Simulation summary

Compound; Symmetry; Case; Theory; Remark; Result
4H-silicon carbide; -; N-for-C substitution (NC), at the 2b Wyckoff position, CN = 4 (Si), d_avg = 1.88 Å, growth conditions most favourable for incorporation, Δμ(N) = -2.23 eV, Δμ(C) = -0.59 eV, zero = pure element; r2SCAN with HSE06 band edges; not checked against measurements; "E_form at the VBM (q = +1) -1.20 eV; E_form at the VBM (q = -1) 5.55 eV; formation energy ΔE_f with the Fermi level at the center of the bandgap 0.37 eV"
Si2CN4; Aea2; Ga on Si's site, with chemical potentials relative to the elements of -1.3 eV for Ga and -2.98 eV for Si; r2SCAN with HSE06 band edges; "the host itself is unstable; the chemical potentials are unsure; not checked against measurements"; "E_form at the VBM (q = -1) 3.19 eV; formation energy ΔE_f with the Fermi level at the center of the bandgap 0.30 eV"
rhombohedral antimony(III) telluride; -; Cr interstitial (Cr_i), under the most favourable growth conditions for the dopant, Δμ_Cr = -0.82 eV relative to the elemental phase; r2SCAN+rVV10 with HSE06 band edges; "an unsure finite-size correction; a lower state may be missing; not checked against measurements"; "E_form at the VBM (q = +1) 1.19 eV; formation energy ΔE_f with the Fermi level at the center of the bandgap 1.41 eV"
Si2ON2; Cmc21; Zn on Si's site, in the growth that favours it most, with chemical potentials relative to the elements of -0.1 eV for Zn and -1.69 eV for Si; r2SCAN with HSE06 band edges; "an unsure finite-size correction; not checked against measurements"; "E_form at the VBM (q = -2) 9.49 eV; formation energy ΔE_f with the Fermi level at the center of the bandgap 2.87 eV"